Crystal & Case & Functional & Remark & Shortest lattice constant [Å] & Middle lattice constant [Å] & Longest lattice constant [Å] & Volume per formula unit [Å³] & Largest displacement from an ideal site [Å] \\
\hline
cell of 8 TiO2 units in the α-PbO2 structure with 1 Ti exchanged for Be and 2 O for F & most stable arrangement identified, P1 cell fully relaxed at 0 GPa & r2SCAN+rVV10 & not checked against measurements; the α-PbO2-type cell is partly reconstructed; the α-PbO2-type cell's phonons weren't tested & 4.534 & 4.892 & 5.514 & 30.56 & 1.29 \\
baddeleyite-type TiO2 & stress-free, space group P21/c & r2SCAN+rVV10 & not checked against measurements; the baddeleyite-type cell is probably only metastable; the baddeleyite-type cell's phonons weren't tested & 4.784 & 4.860 & 5.015 & 28.73 & 0.03 \\
defect-pyrochlore-structured BiScO3 & P1 symmetry, relaxed to zero stress & r2SCAN+rVV10 & not checked against measurements; the defect-pyrochlore cell is partly reconstructed; the defect-pyrochlore cell's phonons weren't tested & 8.964 & 11.285 & 11.795 & 74.20 & 2.53 \\
brookite TiO2 with 7 Sn for Ti in 8 formula units & one quasi-random cell, stress-free, space group P1 & r2SCAN+rVV10 & not checked against measurements; the brookite cell's phonons weren't tested & 5.434 & 5.688 & 9.573 & 36.98 & 0.14 \\
brookite TiO2 with 2 Nd for Ti and 1 O vacancy in 8 formula units & lowest arrangement found, stress-free, space group P-1 & r2SCAN+rVV10 & not checked against measurements; the brookite cell is probably only metastable; the brookite cell is partly reconstructed; the brookite cell's phonons weren't tested & 5.684 & 5.745 & 9.912 & 39.96 & 1.27 \\
anatase cell of 8 TiO2 units with 2 Sc and 1 W occupying Ti positions & space group Cm, lowest-energy configuration sampled, fully relaxed at zero pressure & r2SCAN+rVV10 & not checked against measurements & 3.823 & 3.830 & 9.776 & 35.78 & 0.15 \\
anatase cell of 16 TiO2 units with 1 Ca and 2 Ta occupying Ti positions & most stable arrangement identified, P1 cell fully relaxed at 0 GPa & r2SCAN+rVV10 & not checked against measurements & 3.804 & 3.817 & 9.757 & 35.41 & 0.32 \\
16-formula-unit brookite TiO2 cell containing 1 Be in place of Ti and 1 vacant O site & most stable arrangement identified, P1 cell fully relaxed at 0 GPa & r2SCAN+rVV10 & not checked against measurements; the brookite cell is partly reconstructed; the brookite cell's phonons weren't tested & 5.103 & 5.463 & 9.166 & 31.94 & 1.27 \\
anatase TiO2 with 1 Al for Ti and 1 Sb for Ti in 16 formula units & lowest arrangement found, stress-free, space group Pmm2 & r2SCAN+rVV10 & not checked against measurements & 3.773 & 3.775 & 9.557 & 34.03 & 0.09 \\
α-PbO2-type TiO2 supercell (8 formula units) containing 3 Ge on the Ti sublattice & P1, one SQS, σ_ij = 0 & r2SCAN+rVV10 & not checked against measurements; the α-PbO2-type cell's phonons weren't tested & 4.463 & 4.842 & 5.425 & 29.30 & 0.09 \\
anatase cell of 8 TiO2 units with 2 Ga and 1 Mo occupying Ti positions & space group Cm, lowest-energy configuration sampled, fully relaxed at zero pressure & r2SCAN+rVV10 & not checked against measurements & 3.760 & 3.776 & 9.649 & 34.24 & 0.09 \\
Ge-substituted anatase TiO2 (2 Ge on Ti sites per 8 formula units) & single SQS, zero stress, space group C2/m & r2SCAN+rVV10 & not checked against measurements & 3.741 & 3.754 & 9.490 & 33.31 & 0.10 \\
ilmenite BaTiO3 & R-3 structure at its equilibrium lattice parameters & r2SCAN+rVV10 & not checked against measurements; the ilmenite-type cell's phonons weren't tested & 5.419 & 5.419 & 16.753 & 71.00 & 0.37 \\
brookite TiO2 with 2 Sr for Ti and 2 O vacancies in 8 formula units & lowest arrangement found, stress-free, space group P21 & r2SCAN+rVV10 & not checked against measurements; the brookite cell is probably only metastable; the brookite cell is partly reconstructed; the brookite cell's phonons weren't tested & 5.247 & 5.416 & 11.050 & 38.41 & 1.52 \\
anatase-phase TiO2 with nitrogen substituting for 2 of the oxygen atoms and 1 oxygen vacancy in 16 formula units & lowest-energy configuration found, zero stress, space group Pm & r2SCAN+rVV10 & not checked against measurements & 3.755 & 3.790 & 9.690 & 34.47 & 1.80 \\
brookite TiO2 with 1 Al for Ti and 1 V for Ti in 8 formula units & most stable arrangement identified, P1 cell fully relaxed at 0 GPa & r2SCAN+rVV10 & not checked against measurements; the brookite cell's phonons weren't tested & 5.083 & 5.397 & 9.071 & 31.10 & 0.20 \\
anatase cell of 8 TiO2 units in which scandium replaces 1 of the titanium atoms and fluorine replaces 1 of the oxygen atoms & lowest arrangement found, stress-free, space group Cmm2 & r2SCAN+rVV10 & not checked against measurements & 3.793 & 3.808 & 9.690 & 34.99 & 0.34 \\
α-PbO2-type TiO2 supercell of 8 formula units with 2 Ti replaced by La and another 1 by Mo & most stable arrangement identified, P1 cell fully relaxed at 0 GPa & r2SCAN+rVV10 & not checked against measurements; the α-PbO2-type cell is partly reconstructed; the α-PbO2-type cell's phonons weren't tested & 4.742 & 5.168 & 5.749 & 35.18 & 0.68 \\
anatase TiO2 with 1 Sc for Ti and 1 Ta for Ti in 8 formula units & lowest arrangement found, stress-free, space group P-42m & r2SCAN+rVV10 & not checked against measurements & 3.811 & 3.811 & 9.705 & 35.24 & 0.13 \\
ilmenite-type SrZrO3 & stress-free, space group R-3 & r2SCAN+rVV10 & not checked against measurements; the ilmenite-type cell's phonons weren't tested & 5.679 & 5.679 & 15.945 & 74.23 & 0.10 \\
anatase SnO2 & stress-free, space group I41/amd & r2SCAN+rVV10 & not checked against measurements & 3.995 & 3.995 & 10.173 & 40.58 & 0.04 \\
ilmenite DyAlO3 & R-3 structure at its equilibrium lattice parameters & r2SCAN+rVV10 & not checked against measurements; the ilmenite-type cell's phonons weren't tested & 5.190 & 5.190 & 14.348 & 55.79 & 0.10 \\
anatase cell of 8 TiO2 units with 1 Ca and 2 Ta occupying Ti positions & most stable arrangement identified, P1 cell fully relaxed at 0 GPa & r2SCAN+rVV10 & not checked against measurements & 3.781 & 3.857 & 10.257 & 37.39 & 0.69 \\
anatase TiO2 with 1 Mg for Ti and 2 interstitial H in 16 formula units & lowest arrangement found, stress-free, space group P1 & r2SCAN+rVV10 & not checked against measurements & 3.775 & 3.779 & 9.568 & 34.12 & 0.50 \\